First-principles data

LuCoTeSe (space group P3m1), (11-20) surface, 3.7 Å film by LDA → density of states within about 0.2 eV of the Fermi level 1.069 states/eV per atom
PdTe2 (space group Pa-3), (001) surface, 13.1 Å film by PBE (remark: doubtful: it includes the strain energy of another functional's geometry) → surface energy 0.17 J/m²
Cs₂MnF₆ (space group #225), neutral missing Mn atom, simulation box of 36 atoms by PBE+U → net spin moment of the cell 13 μB, largest spin moment on one atom 2.849 μB
SnSi₄C₃Ge₂ (space group #156), neutral Ge-on-Si antisite (site 1 of 4), simulation box of 30 atoms by rev-vdW-DF2 → density of states within about 0.4 eV of the Fermi level 0.172 states/eV per atom